Simulation summary

compound	symmetry	system	theory	result
trigonal Al₂InO₆Sc	P3̄m1, trigonal	-	r2SCAN	wavenumber of the lowest-lying optical phonon at the Brillouin zone centre (negative if imaginary) 115.8 cm⁻¹
NaCdAs	F-43m	-	PBEsol	wavenumber of the lowest-lying optical phonon at the Brillouin zone centre (negative if imaginary) 130.8 cm⁻¹
monoclinic Pt₃S₃Se₅Ti	Pm, monoclinic	-	rVV10	wavenumber of the lowest-lying optical phonon at the Brillouin zone centre (negative if imaginary) -27.77 cm⁻¹
VPt	P4/mmm	-2% uniaxial strain along [001]	PET-OMat-S (machine-learned potential)	wavenumber of the lowest-lying optical phonon at the Brillouin zone centre (negative if imaginary) 171.2 cm⁻¹
monoclinic CoGeZr₂	P2₁/m, monoclinic	-	r2SCAN	wavenumber of the lowest-lying optical phonon at the Brillouin zone centre (negative if imaginary) 92.87 cm⁻¹
tetragonal Hf₂InPd	P4/mmm, tetragonal	-	HSE06	wavenumber of the lowest-lying optical phonon at the Brillouin zone centre (negative if imaginary) 77.40 cm⁻¹
orthorhombic RuSi₂Zr₂	Immm, orthorhombic	under uniaxial strain of +0.5% in the [001] direction	r2SCAN	wavenumber of the lowest-lying optical phonon at the Brillouin zone centre (negative if imaginary) 148.0 cm⁻¹
trigonal GaNPSb	P3m1, trigonal	-	PET-OMAD-S (machine-learned potential)	wavenumber of the lowest-lying optical phonon at the Brillouin zone centre (negative if imaginary) 28.31 cm⁻¹
monoclinic PbPdS₄	C2/m, monoclinic	-	LDA	wavenumber of the lowest-lying optical phonon at the Brillouin zone centre (negative if imaginary) 77.80 cm⁻¹
tetragonal BaMgSe₄Zr	P4/nbm, tetragonal	biaxially strained by +2.4% in the (001) plane, cell otherwise fixed	r2SCAN	wavenumber of the lowest-lying optical phonon at the Brillouin zone centre (negative if imaginary) 36.90 cm⁻¹; average high-frequency dielectric constant 4.458; isotropically averaged refractive index n(λ → ∞) 2.111; birefringence (ne − no) -0.030
trigonal Ag₂Cu₃Ni	P3̄m1, trigonal	-	vdW-DF-cx	wavenumber of the lowest-lying optical phonon at the Brillouin zone centre (negative if imaginary) 46.76 cm⁻¹
LiY2O3H	Immm	-	r2SCAN	wavenumber of the lowest-lying optical phonon at the Brillouin zone centre (negative if imaginary) 116.4 cm⁻¹
tetragonal MgRu₂V	P4/mmm, tetragonal	-	PET-OMat-S (machine-learned potential)	wavenumber of the lowest-lying optical phonon at the Brillouin zone centre (negative if imaginary) 69.60 cm⁻¹
ZrSnPt3Se10	P3m1	at 1.5 GPa	r2SCAN+D3(BJ)	wavenumber of the lowest-lying optical phonon at the Brillouin zone centre (negative if imaginary) 20.68 cm⁻¹
orthorhombic BiCuS₄Zr	Imma, orthorhombic	at a pressure of 0.5 GPa	PBEsol	wavenumber of the lowest-lying optical phonon at the Brillouin zone centre (negative if imaginary) 38.39 cm⁻¹
tetragonal InSn	P4/mmm, tetragonal	-	r2SCAN	wavenumber of the lowest-lying optical phonon at the Brillouin zone centre (negative if imaginary) -25.82 cm⁻¹